Calculated properties

rev-vdW-DF2 predicts that outward diffusive transport of O at the mixed Co–Si termination of CoSi2(110) (oxygen at 1.2 atoms/nm², resurfacing from the most favorable site at most 2.15 Å deep to the most favorable surface site) (remark: not checked against measurements; a lower route may have been missed) has an overall barrier (without zero-point energy) of 0.69 eV, a zero-point correction to the barrier of -0.02 eV and a rate prefactor (300 °C) of 5.2e+12 s⁻¹.
PBEsol at r2SCAN's lattice gives C on O's site next to Ga on Al's site in α-Al2O3 [R-3c] (charge +3, C1 symmetry) a mean distance from C to 2 O neighbours (for the defect's C) of 1.417 Å.
r2SCAN on r2SCAN+rVV10 geometries gives the adsorbed product of the step O-CrO2Cl* + H2O → O-CrO2(OH)* + HCl (earlier: CrO2Cl2 binds at O-H and loses Cl as HCl) on OH-terminated α-cristobalite SiO2(101) bearing 4.9 single Si–OH groups per square nanometer (surface coverage 0.61 nm⁻²) (remark: the product may have lower forms) a shift of the vacuum level by the adsorbate (relative to the adsorbate-free surface) of 0.19 eV.
LAK on r2SCAN geometries gives an H atom (neighbours In at 1.81 Å (which has 5 O), In at 1.91 Å (4 O); nearest O at 2.62 and 2.63 Å) at interstitial H (charge -1; as H on metal; nearest metals In at 1.8 Å, In at 1.9 Å, In at 3.0 Å, In at 3.4 Å and Zn at 3.7 Å) in indium zinc oxide (amorphous, 2 In per 1 Zn) (remark: such values missed their lab check, which had only other elements; a learned potential made the glass; usually not the lowest form at this charge; includes a lasting rearrangement of the glass) a quadrupole coupling C_Q of ²H of 0.062 MHz and a field-gradient asymmetry η of 0.28.
r2SCAN gives an O atom (bonded to 1 In and 2 Ga; 3.88 Å from the defect) at an O vacancy holding one H (charge -1; as H on metal; the missing O was bonded to 2 In, 1 Ga and 1 Zn; nearest metals In at 1.7 Å, Zn at 2.2 Å, Ga at 2.3 Å, In at 3.1 Å and Ga at 3.4 Å) in amorphous InGaZnO_x (In/Ga/Zn molar ratio 2/3/1) (remark: such values missed their lab check; a learned potential made the glass; it may ionize in a larger cell; metals trap two of the electrons, and in HSE06 such forms are almost never as stable as charge +1) a quadrupole coupling C_Q of ¹⁷O of 4.70 MHz and a field-gradient asymmetry η of 0.23.
HSE06+D3(BJ)//r2SCAN+rVV10 predicts that a 6-atom Nb cluster on bare β-Si3N4(0001) (not reacted with the substrate) (remark: the same calculation in r2SCAN+rVV10 missed its lab check; an atom lies within the surface; the surface is metastable, as it has a lower form; the flat form isn't level) has an energy of the heaped or upright form less the flat-lying form of -0.27 eV.
HSE06 on r2SCAN geometries predicts that an O atom (bonded to 4 Zn; 2.91 Å from the defect) at an O vacancy holding one H (charge -1; as H on metal; the missing O was bonded to 5 Zn; nearest metals Zn at 2.0 Å, Zn at 2.0 Å, Zn at 2.2 Å, Zn at 2.4 Å and Zn at 2.5 Å) in amorphous Ga-Zn oxide (Ga:Zn = 1:5) (remark: such values missed their lab check; a learned potential made the glass; it may ionize in a larger cell; metals trap two of the electrons, and in HSE06 such forms are almost never as stable as charge +1; the sign means little, as η is near 1) has a quadrupole coupling C_Q of ¹⁷O of -3.32 MHz.
PBEsol on r2SCAN geometries gives La_Ni substitutional defect in amorphous Ni50Zr50 (mean value over the sites sampled) (remark: not checked against measurements; a learned potential made the glass; some hops differ from the host atom's; only 2 sites gave a value; sites were chosen for an easy hop of the host's atom) a binding energy to a neighbouring Ni vacancy (positive if they attract) of 0.86 eV.